{"compound": "CrTiCN", "space_group": "R3m", "system": "-1% biaxial strain in the (0001) plane", "method": "PBEsol", "remark": "doubtful", "maximum site-projected spin moment [Bohr magnetons]": 1.234}
{"compound": "NiPdCo2", "space_group": "P21/m", "method": "EAM (force field)", "bulk modulus [GPa]": 171}
{"compound": "MnSr2BaF10", "space_group": "Cmcm", "method": "PBE+U", "unit-cell parameter a [Å]": 10.69, "cell length b [Å]": 12.83, "c [Å]": 5.993}
{"compound": "Li2TaAsO6", "space_group": "P4/m", "method": "GW (G₀W₀@PBE)", "computed Eg (direct) [eV]": 3.264}